Calculated properties

Rh(111) (clean surface), surface Rh atom (bonded to 9 Rh, and to Zr of the adsorbate; 0.1 Å below the adsorbate-free surface's top heavy atom) beside intact adsorbed ZrCl4, coverage 1.01 per nm² | RPBE ΔSCF on r2SCAN+rVV10 geometries (remark: its lab check passed, but had no case like this) | Rh 3d5/2 core-electron binding energy (CEBE) from EF on a scale anchored to one measured line: 307.09 eV | XPS chemical shift of Rh 3d5/2 from the substrate component: -0.13 eV